DFT results

Calculations on the water-solvated [Co(C5H7O2)2(H2O)2] complex (octahedral, quartet, ligand bound by 4 carbonyl O; ligand, in any protonation state: acetylacetonate) with B3LYP-D4/C-PCM with no outer waters yield a shortest bond length from Co to the ligand's carbonyl O of 2.042 Å, a longest bond length from Co to the ligand's carbonyl O of 2.064 Å, a shortest bond length from Co to water of 2.193 Å and a longest bond length from Co to water of 2.204 Å. Calculations on the reaction Ti* + SnCl4(g) → [1 Sn in Ti's place]* + TiCl4(g) at a top Ti atom (originally bonded to 5 O) on bare rutile TiO2(110) (1.15 nm² cell) with RPBE//r2SCAN+rVV10 (remark: not checked against measurements; sensitive to the slab's thickness) yield a reaction energy of the conversion of 1.44 eV. Calculations on cyclo[C(C)CHCHCHCH]_ad → CHCHCHCHCC_ad on the (100) surface of Rh with harmonic transition-state theory on rev-vdW-DF2 (remark: this method missed its lab check on barriers) yield a log10 of the forward rate constant in s⁻¹ (200 °C) of 4.8, a log10 of the forward rate constant in s⁻¹ (300 °C) of 6.3, a log10 of the forward rate constant in s⁻¹ (400 °C) of 7.3 and a log10 of the backward rate constant in s⁻¹ (300 °C) of 7.3. Calculations on an O atom (bonded to 3 In and 1 Ga at 2.01 to 2.19 Å) in a-InGaZnO (In:Ga:Zn = 3:1:1) (pristine structure from quench run 5) with DFT-r2SCAN (remark: such values missed their lab check; a learned potential made the glass) yield a quadrupole coupling C_Q of ¹⁷O of -1.17 MHz and a field-gradient asymmetry η of 0.20.